Calculated properties

* TiSi (Cmcm), neutral missing silicon atom, 24-atom host supercell, Ti-rich regime: SevenNet-l3i5 (machine-learned potential) defect formation enthalpy ΔHf 0.5 eV
* MgTa₂N₄ (Cmcm), neutral missing nitrogen atom (next to 4 Ta), 42-atom simulation cell, with respect to the elemental phases: GGA-PBEsol defect formation enthalpy ΔHf 2.2 eV
* Sc₃PtC (Imma), neutral scandium antisite on the platinum site, 30-atom simulation cell, with respect to the elemental phases: r²SCAN defect formation enthalpy ΔHf 3.7 eV
* Sn₇Si₅ (Pm), neutral missing tin atom (site 7 of 7), 24-atom host supercell, Si-rich regime: optB86b-vdW (remark: doubtful: it includes the strain energy of another functional's geometry) defect formation enthalpy ΔHf 2.4 eV
* Hf₄N₅ (I4/m), neutral missing nitrogen atom (4-fold site), 36-atom host supercell, N-rich regime: HSE (remark: doubtful: it includes the strain energy of another functional's geometry) defect formation enthalpy ΔHf 3.5 eV
* Sn₃PtS₄Se₄ (Pm), neutral missing tin atom (next to 2 S and 4 Se), 24-atom simulation cell, with respect to the elemental phases: GGA-PBEsol (remark: doubtful: it includes the strain energy of another functional's geometry) defect formation enthalpy ΔHf 3.3 eV
* ordered Mg₀.₇₅Zn₀.₂₅O (P4̄3m), neutral missing oxygen atom, 32-atom simulation cell, with respect to the elemental phases: GGA-PBEsol defect formation enthalpy ΔHf 5.5 eV
* Au₂GeSb (R3̄m), neutral germanium antisite on the antimony site, 28-atom simulation cell, with respect to the elemental phases: HSE (remark: doubtful: it includes the strain energy of another functional's geometry) defect formation enthalpy ΔHf 0.4 eV
* ZrWTi₃C₅ (R3m), neutral tungsten antisite on the zirconium site, 40-atom simulation cell, with respect to the elemental phases: r²SCAN+SOC (remark: doubtful: it includes the strain energy of another functional's geometry) defect formation enthalpy ΔHf 1.5 eV
* VNbCSn (P3̄m1), neutral interstitial hydrogen, 32-atom simulation cell, with respect to the elemental phases: HSE (remark: doubtful: it includes the strain energy of another functional's geometry) defect formation enthalpy ΔHf 0.8 eV
* Ga₄Al₂P₃As₃ (Pm), neutral gallium antisite on the aluminum site (site 2 of 2), 24-atom simulation cell, with respect to the elemental phases: PBEsol+D3(BJ) (remark: doubtful: it includes the strain energy of another functional's geometry) defect formation enthalpy ΔHf 0.3 eV
* ordered In₀.₁₂₅Ga₀.₂₅Al₀.₆₂₅P (Pm), neutral aluminum antisite on the gallium site (site 1 of 2), 32-atom simulation cell, with respect to the elemental phases: LDA (remark: doubtful: it includes the strain energy of another functional's geometry) defect formation enthalpy ΔHf -0.4 eV
* MgScHfFe (P4mm), neutral native hafnium interstitial, 32-atom simulation cell, with respect to the elemental phases: r²SCAN (remark: doubtful: a label or description may not fit the structure that was computed) defect formation enthalpy ΔHf 3.0 eV
* Cs₂LiBi (Cmcm), neutral missing bismuth atom, 32-atom simulation cell, with respect to the elemental phases: GGA-PBEsol defect formation enthalpy ΔHf 2.7 eV
* ordered W₀.₅Mo₀.₅Ge₀.₂₅Si₁.₇₅ (Cm), neutral missing tungsten atom (next to 2 Ge and 8 Si), 36-atom simulation cell, with respect to the elemental phases: PET-OMAD-S (machine-learned potential) defect formation enthalpy ΔHf 3.1 eV
* Sr₃Cu₂Fe₂As₄ (P3̄m1), neutral iron antisite on the copper site, 33-atom simulation cell, with respect to the elemental phases: BEEF-vdW (remark: doubtful: it includes the strain energy of another functional's geometry) defect formation enthalpy ΔHf 1.1 eV
* RbBe₄As₃ (P4/mmm), neutral native beryllium interstitial, 64-atom simulation cell, with respect to the elemental phases: r²SCAN+D3(BJ)-ATM (remark: doubtful) defect formation enthalpy ΔHf 3.6 eV
* Sn₄As₃S (Cmmm), neutral interstitial boron, 32-atom simulation cell, with respect to the elemental phases: PET-OMat-S (machine-learned potential) defect formation enthalpy ΔHf 1.2 eV
* TaNi₃ (P6₃/mmc), neutral missing nickel atom, 24-atom host supercell, Ni-rich regime: HSE (remark: doubtful: it includes the strain energy of another functional's geometry) defect formation enthalpy ΔHf 2.0 eV
* La₃InO₃ (C2/m), neutral missing oxygen atom (site 2 of 3), 28-atom simulation cell, with respect to the elemental phases: LDA (remark: doubtful: it includes the strain energy of another functional's geometry) defect formation enthalpy ΔHf 6.3 eV
* PdNiAuIn₂ (P3m1), neutral gold antisite on the nickel site (next to 1 Au, 7 In and 3 Ni), 30-atom simulation cell, with respect to the elemental phases: GGA-PBEsol defect formation enthalpy ΔHf -0.2 eV
* NiCuAl₂ (Cm), neutral nickel antisite on the aluminum site (next to 9 Al and 3 Ni), 36-atom simulation cell, with respect to the elemental phases: SOGGA (remark: doubtful: it includes the strain energy of another functional's geometry) defect formation enthalpy ΔHf -0.4 eV
* In₅Ga₂As₃Sb₄ (Cm), neutral antimony antisite on the indium site (site 5 of 5), 42-atom simulation cell, with respect to the elemental phases: GGA-PBEsol defect formation enthalpy ΔHf 1.3 eV
* Mg₂Cu₃Ge (R3̄m), neutral interstitial boron, 24-atom simulation cell, with respect to the elemental phases: GGA-PBEsol defect formation enthalpy ΔHf 2.6 eV